Simulation summary

formula	case	theory	remark	bulk-to-surface segregation energy (substitutional in TiSi$_{2}$ to the TiN fracture face, negative when the surface is preferred) [eV]
As substituting for Si at the coincidence interface of C54 TiSi2(001) with Ti-terminated TiN(111)	one solute atom per 1.38 nm², matched at 7:19 surface cells, rotated by 4.2°, TiN strained by -3.1% and -3.6%, with a the shortest axis and c the longest	r2SCAN	not checked against measurements; an idealized interface, with no sites tried inside the TiN; may not be fully relaxed; the host has moments that may be an artifact; the interface was relaxed in a higher electronic state; the conductor would break within itself first	-1.60